{"compound": "unmodified copper (100)", "system": "ordered monolayer of the phosphonic acid C12H11O3P (R-PO(OH)2 → RPO3H* + ½ H2, R = biphenyl-4-yl), Γ = 5.26 molecules nm⁻², 2/cell", "method": "r2SCAN+rVV10 on rev-vdW-DF2 geometries", "remark": "this kind of calculation missed its lab check; such changes were mostly too negative; a proton has passed between the heads, so the equation gives their average form", "ΔWF upon coating [eV]": -1.69}
{"compound": "bare (0001)-oriented α-Al2O3 substrate", "system": "ordered monolayer of the amine C12H27N (R-NH2 → RNH2*, R = dodecyl), Γ = 2.56 molecules nm⁻², 1/cell", "method": "r2SCAN+rVV10 on rev-vdW-DF2 geometries", "remark": "this kind of calculation missed its lab check; such changes were mostly too negative", "work function change upon coating (vacuum level shift, no band bending) [eV]": -1.71}
{"compound": "pristine m-HfO2(-111)", "system": "ordered monolayer of the phosphonic acid C11H25O3P (R-PO(OH)2 → RPO3H* + H*, R = undecyl, H* on a surface anion), Γ = 2.29 molecules nm⁻², 1/cell", "method": "r2SCAN+rVV10 on rev-vdW-DF2 geometries", "remark": "this kind of calculation missed its lab check; such changes were mostly too negative; protons moved, so the layer isn't quite the equation's product", "work function change upon coating (vacuum level shift, no band bending) [eV]": -1.32}
{"compound": "unmodified ruthenium (0001)", "system": "ordered monolayer of the phosphonic acid C12H27O3P (R-PO(OH)2 → RPO3* + H2, R = dodecyl), Γ = 3.17 molecules nm⁻², 1/cell", "method": "rev-vdW-DF2", "remark": "this kind of calculation missed its lab check; such changes were mostly too negative", "ΔWF upon coating [eV]": -0.99}